When C9H18S2Te [P2_1, No. 4] is calculated with r2SCAN+rVV10, the formation energy is -0.10 eV per atom.

When AcCoRuO6 [P312, No. 149] is calculated with r2SCAN+U (remark: has imaginary modes; without LO-TO splitting), the highest zone-center phonon is 716 cm⁻¹.

When Ca2CdSb2 [Pnma] (at 300 K) is calculated with r2SCAN+rVV10, the cubic forces at classical thermal displacements percent of harmonic is 20, the four phonon percent of heat carrying phonons scattering is 23 and the tunnelling percent of conductivity is 23.

We ran r2SCAN meta-GGA on Ta3O6N [Cm] (remark: has imaginary modes) and found that its most imaginary phonon frequency is -35 cm-1 and its highest phonon frequency is 1041 cm-1.

We ran r2SCAN + spin-orbit coupling on holes in InGa2N3 [Cc] (remark: The undoped crystal's own electrons and holes change the coefficient by 10 μV/K or more up to 10¹⁸ per cm³ at 900 K, and the second set's often at heavier doping and lower temperature too. Those values hang on the gap, and on giving electrons and holes the same relaxation time. r2SCAN usually makes a gap too narrow. HSE06 gives these bands a gap of 1.92 eV) and found that its Seebeck coefficient at 900 K (doping 1e+18 per cm³) is 758 μV/K, its Seebeck coefficient at 900 K (doping 1e+19 per cm³) is 574 μV/K, its Seebeck coefficient at 900 K (doping 1e+20 per cm³) is 377 μV/K and its Seebeck coefficient at 900 K (doping 1e+21 per cm³) is 187 μV/K.

When MnGeO [Imm2, No. 44] (at T = 300 K) is calculated with r2SCAN meta-GGA, the frequency below which heat is carried (50%) is 62 cm-1 and the frequency below which heat is carried (90%) is 217 cm-1.

When ordered Ba3.5Ca0.5IrO6 [R32, No. 155] is calculated with r2SCAN meta-GGA, the formation energy is -2.44 eV per atom.

We ran r2SCAN meta-GGA on SrSnSi3O9 [P-6c2] and found that its rms displacement along one axis at 0 K (Sr) is 0.046 Å, its rms displacement along one axis at 0 K (Sn) is 0.031 Å, its rms displacement along one axis at 0 K (Si) is 0.040 Å and its rms displacement along one axis at 0 K (O) is 0.057 Å.